formula  space group  case  functional  defect formation energy [eV]
Al3Ga2Sc3P8  Cmm2  neutral antisite Ga on the P sublattice (GaP) (next to 2 Al, 1 Ga and 1 Sc), 32-atom cell, μi = μi(pure element)  DFT-PBEsol  2.58